{"formula": "InBi4Se7", "sg": "P-3m1", "case": "neutral Bi vacancy (site 1 of 2), 36-atom cell, from the pure elements", "xc": "vdW-DF3-opt2", "remark": "doubtful: it includes the strain energy of another functional's geometry", "formation energy [eV]": 0.68}